Computed values

Compound  Case  Method  Remark  Result
V_O defect in amorphous In-Ga oxide, In/Ga = 3/1  N = 180 atoms, sample 4  DFT-r2SCAN  a learned potential made the glass; not checked against measurements; corrected for the glass's own relaxation; a lower path may be missing  long-range migration barrier from the deepest site (charge +2) 1.30 eV
an O vacancy in amorphous Ga-Zn oxide (Ga:Zn = 1:5)  150-atom sample no. 3  HSE06 (relaxed in HSE06)  a learned potential made the glass; not checked against measurements  long-range migration barrier from the deepest site (charge +2) 1.73 eV
interstitial hydrogen in amorphous indium gallium zinc oxide (In:Ga:Zn = 3:2:1)  N = 174 atoms, sample 7  DFT-r2SCAN  a learned potential made the glass; the activation energy is too high, to judge by measurements  long-range migration barrier from the deepest site (charge +1) 1.40 eV
interstitial hydrogen in low-density amorphous InGaZnO$_4$ (5.53 g/cm³)  N = 168 atoms, sample 3  HISS  a learned potential made the glass; the activation energy is too high, to judge by measurements; the highest saddle's energy is only estimated  long-range migration barrier from the deepest site (charge +1) 1.58 eV
V_O defect in amorphous In-Ga oxide, In/Ga = 1/5  N = 180 atoms, sample 2  DFT-r2SCAN  a learned potential made the glass; not checked against measurements  long-range migration barrier from the deepest site (charge +2) 1.59 eV
V_O defect in amorphous In-Ga-Zn oxide, In/Ga/Zn = 4/2/3  N = 168 atoms, sample 1  HSE06 (relaxed in HSE06)  a learned potential made the glass; not checked against measurements  long-range migration barrier from the deepest site (charge +2) 1.64 eV
interstitial hydrogen in amorphous indium gallium zinc oxide (In:Ga:Zn = 2:3:1)  N = 174 atoms, sample 6  DFT-r2SCAN  a learned potential made the glass; the activation energy is too high, to judge by measurements  long-range migration barrier from the deepest site (charge +1) 1.46 eV
interstitial hydrogen in amorphous indium gallium zinc oxide (In:Ga:Zn = 4:1:1)  N = 174 atoms, sample 3  HSE06 (relaxed in HSE06)  a learned potential made the glass; the activation energy is too high, to judge by measurements  long-range migration barrier from the deepest site (charge +1) 1.35 eV
V_O defect in amorphous Ga-Zn oxide, Ga/Zn = 1/2  N = 156 atoms, sample 5  HSE06 (relaxed in HSE06)  a learned potential made the glass; not checked against measurements  long-range migration barrier from the deepest site (charge +2) 1.60 eV
V_O defect in amorphous In-Ga oxide, In/Ga = 1/1  N = 180 atoms, sample 3  HSE06 (relaxed in HSE06)  a learned potential made the glass; not checked against measurements; corrected for the glass's own relaxation  long-range migration barrier from the deepest site (charge +2) 1.68 eV
V_O defect in amorphous In-Ga-Zn oxide, In/Ga/Zn = 1/1/2  N = 162 atoms, sample 2  DD-PBE0  a learned potential made the glass; not checked against measurements  long-range migration barrier from the deepest site (charge +2) 1.40 eV
V_O defect in amorphous In-Ga-Zn oxide, In/Ga/Zn = 1/1/4  N = 156 atoms, sample 4  DD-PBE0  a learned potential made the glass; not checked against measurements  long-range migration barrier from the deepest site (charge +2) 1.66 eV
interstitial hydrogen in amorphous indium gallium zinc oxide (In:Ga:Zn = 5:1:3)  sample mean  HSE06 (relaxed in HSE06)  a learned potential made the glass; the activation energy is too high, to judge by measurements  long-range migration barrier from the deepest site (charge +1) 1.51 eV
hydrogen interstitial in a-Ga$_2$O$_3$  N = 180 atoms, sample 8  DFT-r2SCAN  a learned potential made the glass; the activation energy is too high, to judge by measurements  long-range migration barrier from the deepest site (charge +1) 1.30 eV
interstitial hydrogen in amorphous indium gallium zinc oxide (In:Ga:Zn = 5:1:6)  N = 162 atoms, sample 7  HISS  a learned potential made the glass; the activation energy is too high, to judge by measurements  long-range migration barrier from the deepest site (charge +1) 1.50 eV
interstitial hydrogen in amorphous indium gallium zinc oxide (In:Ga:Zn = 1:3:2)  N = 168 atoms, sample 3  DFT-r2SCAN  a learned potential made the glass; the activation energy is too high, to judge by measurements  long-range migration barrier from the deepest site (charge +1) 1.78 eV
interstitial H in amorphous In-Ga-Zn oxide (In:Ga:Zn = 2:1:3)  162-atom sample no. 5  DFT-r2SCAN  a learned potential made the glass; the activation energy is too high, to judge by measurements  long-range migration barrier from the deepest site (charge +1) 1.49 eV
V_O defect in amorphous In-Zn oxide, In/Zn = 1/1  N = 162 atoms, sample 2  HISS  a learned potential made the glass; not checked against measurements; the highest saddle's energy is only estimated  long-range migration barrier from the deepest site (charge +2) 1.41 eV
H interstitial in amorphous In-Zn-O (In:Zn = 1:3)  N = 153 atoms, sample 3  DD-PBE0  a learned potential made the glass; the activation energy is too high, to judge by measurements  long-range migration barrier from the deepest site (charge +1) 1.53 eV
interstitial hydrogen in amorphous indium gallium zinc oxide (In:Ga:Zn = 2:1:2)  N = 161 atoms, sample 2  DD-PBE0  a learned potential made the glass; the activation energy is too high, to judge by measurements  long-range migration barrier from the deepest site (charge +1) 1.55 eV
an O vacancy in amorphous Ga-Zn oxide (Ga:Zn = 5:1)  174-atom sample no. 1  DFT-r2SCAN  a learned potential made the glass; not checked against measurements; corrected for the glass's own relaxation; a lower path may be missing  long-range migration barrier from the deepest site (charge +2) 1.95 eV
H interstitial in amorphous In-Zn-O (In:Zn = 1:2)  N = 156 atoms, sample 7  DD-PBE0  a learned potential made the glass; the activation energy is too high, to judge by measurements; a lower path may be missing  long-range migration barrier from the deepest site (charge +1) 1.31 eV
interstitial H in amorphous In-Sn-Zn oxide (In:Sn:Zn = 3:1:2)  145-atom sample no. 1  DFT-HSE06  a learned potential made the glass; the activation energy is too high, to judge by measurements  long-range migration barrier from the deepest site (charge +1) 1.25 eV
V_O defect in amorphous In-Ga-Zn oxide, In/Ga/Zn = 1/2/1  N = 171 atoms, sample 1  DFT-HSE06  a learned potential made the glass; not checked against measurements  long-range migration barrier from the deepest site (charge +2) 1.57 eV